First-principles data

crystal  case  theory  remark  result
4H-carborundum  Co dopant on a Si site (CoSi), Si_h site, net magnetic moment 1 μB at q = 0 and 2 μB at q = -1, not the lowest-energy form but a metastable one at q = -1  HISS  from an extrapolated curve; such barriers missed their lab check, and real ones can be far lower  classical capture barrier from the configuration-coordinate curves (hole capture at charge -1) 0.90 eV
monoclinic hafnium(IV) oxide  Al dopant on a Hf site (AlHf), N↑ − N↓ equivalent to 2 μB at q = +1 and 1 μB at q = 0  DFT-HSE06  the same atoms are lower as another defect; the host also self-traps holes; from an extrapolated curve; such barriers missed their lab check, and real ones can be far lower  classical capture barrier from the configuration-coordinate curves (hole capture at charge 0) 0.07 eV; Marcus capture barrier (hole capture at charge 0) 0.08 eV